Computed values

SrCuMnGe2 in I-4m2, #119
functional: LDA
local orbital moment on the most magnetic species: 0.019 μ_B
Poisson's ratio (Voigt–Reuss–Hill average): 0.251
longitudinal acoustic velocity (polycrystalline average): 4.745 km/s
S-wave velocity of the polycrystalline material: 2.736 km/s
Debye temperature from elastic constants: 347.4 K

VMnFeGa in F-43m, #216, +1.2% [111] uniaxial strain
functional: PBEsol
local orbital moment on the most magnetic species: 0.025 μ_B
E_strained − E_unstrained: 1.724 meV atom⁻¹
σ_uniaxial (tensile > 0): 4.049 GPa

Fe3Al in Fm-3m, +1% biaxial strain in the (111) plane
functional: PBEsol
local orbital moment on the most magnetic species: 0.056 μ_B
E_strained − E_unstrained: 2.740 meV atom⁻¹
⟨σ∥⟩ (tension positive): 4.252 GPa

VZnGa in P63/mmc, #194, external pressure of 3 GPa
functional: r2SCAN
remark: doubtful
local orbital moment on the most magnetic species: -0.022 μ_B

VPd3 in P63/mmc, #194, (0001)-plane biaxial strain: +1.5%, cell clamped out of plane
functional: r2SCAN
remark: doubtful
local orbital moment on the most magnetic species: 0.011 μ_B
E_strained − E_unstrained: 7.226 meV atom⁻¹
⟨σ∥⟩ (tension positive): 4.633 GPa

L21 Co2FeAl, (110)-plane biaxial strain: +2.4%, cell clamped out of plane
functional: PBEsol
local orbital moment on the most magnetic species: 0.052 μ_B
E_strained − E_unstrained: 18.32 meV atom⁻¹
⟨σ∥⟩ (tension positive): 10.60 GPa

FeCoPd6 in P4/mmm
functional: PBEsol
local orbital moment on the most magnetic species: 0.071 μ_B
Poisson's ratio (Voigt–Reuss–Hill average): 0.334
longitudinal acoustic velocity (polycrystalline average): 5.162 km/s
S-wave velocity of the polycrystalline material: 2.579 km/s
Debye temperature from elastic constants: 358.7 K

RhPtNiGa in F-43m, +2.25% biaxial strain in the (110) plane, other dimensions held
functional: LDA
local orbital moment on the most magnetic species: 0.045 μ_B
E_strained − E_unstrained: 20.93 meV atom⁻¹
⟨σ∥⟩ (tension positive): 10.89 GPa

Co3Al4 in I4/mmm, #139, (001)-plane biaxial strain: +0.75%
functional: r2SCAN
remark: doubtful
local orbital moment on the most magnetic species: 0.043 μ_B
E_strained − E_unstrained: 0.863 meV atom⁻¹
⟨σ∥⟩ (tension positive): 1.540 GPa

Fe2CoGe in F-43m, +2% biaxial strain in the (110) plane
functional: LDA
local orbital moment on the most magnetic species: 0.048 μ_B
E_strained − E_unstrained: 10.05 meV atom⁻¹
⟨σ∥⟩ (tension positive): 7.635 GPa

Rh5Co in P-3m1, #164
functional: r2SCAN
remark: doubtful
local orbital moment on the most magnetic species: 0.104 μ_B

CrRh3 in Pm-3m, #221, (001)-plane biaxial strain: +2%, cell clamped out of plane
functional: LDA
local orbital moment on the most magnetic species: -0.008 μ_B
E_strained − E_unstrained: 20.73 meV atom⁻¹
⟨σ∥⟩ (tension positive): 12.17 GPa

B2 CoFe, -0.8% [001] uniaxial strain
functional: rVV10
local orbital moment on the most magnetic species: 0.059 μ_B
E_strained − E_unstrained: 0.399 meV atom⁻¹
σ_uniaxial (tensile > 0): -1.302 GPa

FeCo2Sn in P4/mmm, #123
functional: LDA
remark: doubtful: it relaxed to a cell whose proportions differ from the given one's by over 8%
local orbital moment on the most magnetic species: 0.111 μ_B

quaternary Heusler CrFeCoGe, (001)-plane biaxial strain: +0.8%
functional: PBEsol
local orbital moment on the most magnetic species: -0.007 μ_B
E_strained − E_unstrained: 0.580 meV atom⁻¹
⟨σ∥⟩ (tension positive): 0.970 GPa

MgCdCo2Ni2In2 in P-4m2, at 2 GPa
functional: r2SCAN
remark: doubtful
local orbital moment on the most magnetic species: 0.074 μ_B

Fe2NiAlC in P4/mmm, #123
functional: LDA
local orbital moment on the most magnetic species: 0.006 μ_B
Poisson's ratio (Voigt–Reuss–Hill average): 0.292
longitudinal acoustic velocity (polycrystalline average): 7.763 km/s
S-wave velocity of the polycrystalline material: 4.207 km/s
Debye temperature from elastic constants: 650.9 K

VCrIr6 in P4/mmm, #123
functional: LDA
local orbital moment on the most magnetic species: 0.019 μ_B
Poisson's ratio (Voigt–Reuss–Hill average): 0.227
longitudinal acoustic velocity (polycrystalline average): 5.986 km/s
S-wave velocity of the polycrystalline material: 3.557 km/s
Debye temperature from elastic constants: 494.8 K

Ni3Ag in Pmm2
functional: LDA
local orbital moment on the most magnetic species: 0.048 μ_B

FeNi in P4/mmm, #123, same cell size and shape as FePt
functional: PBEsol
local orbital moment on the most magnetic species: 0.072 μ_B

RhCo6Pt in P-6m2
functional: LDA
local orbital moment on the most magnetic species: 0.064 μ_B
Poisson's ratio (Voigt–Reuss–Hill average): 0.311
longitudinal acoustic velocity (polycrystalline average): 5.776 km/s
S-wave velocity of the polycrystalline material: 3.022 km/s
Debye temperature from elastic constants: 450.5 K

FeCo2Ni in I-4m2, #119, (001)-plane biaxial strain: -0.8%
functional: LDA
local orbital moment on the most magnetic species: 0.053 μ_B
E_strained − E_unstrained: 1.191 meV atom⁻¹
⟨σ∥⟩ (tension positive): -2.335 GPa

CoPt3 in Cmmm, #65
functional: LDA
local orbital moment on the most magnetic species: 0.064 μ_B
Poisson's ratio (Voigt–Reuss–Hill average): 0.324
longitudinal acoustic velocity (polycrystalline average): 4.784 km/s
S-wave velocity of the polycrystalline material: 2.442 km/s
Debye temperature from elastic constants: 339.4 K

MnAgCuAl in F-43m, #216, (001)-plane biaxial strain: +2%, cell clamped out of plane
functional: PBEsol
local orbital moment on the most magnetic species: 0.003 μ_B
E_strained − E_unstrained: 8.104 meV atom⁻¹
⟨σ∥⟩ (tension positive): 4.633 GPa